Simulation summary

r²SCAN run on Au₂Hg₂Pb [I4/mmm, #139] finished: mean atomic volume = 23.2 A^3/atom